Simulation summary

Q: What does DFT (PBE) give for TaFe3 (Fm-3m)?
A: The Debye temperature derived from elastic moduli is 388.2 K.

Q: What does PET-OMAD-S (machine-learned potential) give for HfN (P63mc)?
A: The Debye temperature derived from elastic moduli is 347.4 K.
Experiment gives HfN (NaCl type, Fm-3m) a Debye temperature of 291 K (298 K, diffraction, X-ray Debye-Waller factors).

Q: What does DFT (PBE) give for MgPb2SeTe2 (P-3m1)?
A: The Debye temperature derived from elastic moduli is 192.5 K.

Q: What does DFT (PBE) give for AlMoN2 (P3m1)?
A: The Debye temperature derived from elastic moduli is 544.3 K.

Q: What does MACE-MPA-0+D3(BJ) (machine-learned potential) give for Ga2AlSbAs2 (Imm2)?
A: The Debye temperature derived from elastic moduli is 278.8 K.

Q: What does DFT (r2SCAN) give for HgCdBeSe3 (P3m1)?
A: The Debye temperature derived from elastic moduli is 191.1 K.

Q: What does DFT (PBE) give for Al3P2Sb (P3m1)?
A: The Debye temperature derived from elastic moduli is 408.5 K.

Task: estimate the PET-OMAD-S (machine-learned potential) result for InGa3Al3As7 (Cm).
Answer: Debye temperature derived from elastic moduli 311.7 K

Task: estimate the PET-MAD-S 1.6 (machine-learned potential) result for anatase TiO2.
Answer: Debye temperature derived from elastic moduli 547.3 K
Experimentally, TiO2 (rutile, P42/mnm) has a Debye temperature of 760 K.

Q: What does DFT (r2SCAN) give for ordered Sc0.75Ga0.25N (C2/m)?
A: The Debye temperature derived from elastic moduli is 780.7 K.

Q: What does DFT (PBE) give for GeHf5N8 (Pm)?
A: The Debye temperature derived from elastic moduli is 313.6 K.

Q: What does DFT (PBEsol) give for In5NP3As (Imm2)?
A: The Debye temperature derived from elastic moduli is 282.3 K.

Task: estimate the MACE-MPA-0 (machine-learned potential) result for CuPt-ordered AlGaAs2 (R3m).
Answer: Debye temperature derived from elastic moduli 325.9 K

Task: estimate the PET-MAD-S 1.6+D3(BJ) (machine-learned potential) result for AlGa4AsPSb3 (Cm).
Answer: Debye temperature derived from elastic moduli 298.5 K

Q: What does MACE-MPA-0 (machine-learned potential) give for MnCd3S4 (Pmm2)?
A: The Debye temperature derived from elastic moduli is 212.7 K.

Q: What does DFT (PBE) give for HfZrN2 (P4/mmm)?
A: The Debye temperature derived from elastic moduli is 562.3 K.